formula & case & functional & remark & result \\
\hline
zinc-blende ZnS(110) slab bearing two intact H$_{2}$S, one SH and one H for every three surface Zn atoms & band of the S-H stretch of weakly hydrogen-bonded SH2 bonded to Zn (the lower in wavenumber of 2 such; one mode per cell) at the reacting site after the step S-H* + MoO2Cl2 → S-MoO2Cl* + HCl, 1.2 nm² cell & r²SCAN+rVV10 & the product may have lower forms; rough for a hydrogen-bonded group & anharmonicity-corrected wavenumber (Morse model) 2243 cm^-1 \\
the reaction CH3C(CH)(O)O* + O* → CH3C(C)(O)O* + OH* on Ir(100) & - & optB88-vdW//rev-vdW-DF2 & the same calculation in rev-vdW-DF2 missed its lab check & reaction barrier referenced to the separately adsorbed reactants 0.81 eV \\